Mo4AlGeC2 (No. 187), +1.2% equibiaxial strain in (10-10) by DFT (PBEsol) => density of states within about 0.2 eV of the Fermi level 0.572 states/eV per atom, energy relative to the unstrained cell 4.588 meV/atom, mean in-plane stress, positive in tension 4.543 GPa
AgReO4 (No. 110) by DFT (PBEsol) => lowest optical phonon at the zone centre (negative if imaginary) 20.10 cm⁻¹, mean electronic relative permittivity 4.036, long-wavelength refractive index (mean over directions) 2.009, birefringence (extraordinary less ordinary index) 0.109